Computed values

At the r2SCAN+rVV10 level, SnIBr in Pnma, no. 62 shows a formation energy from the elements of -0.67 eV atom⁻¹.
According to DFT-r2SCAN, the copper chromium selenide Cu₄CrSe₄ in I4̄2m, no. 121 has a formation energy from the elements of -0.29 eV atom⁻¹.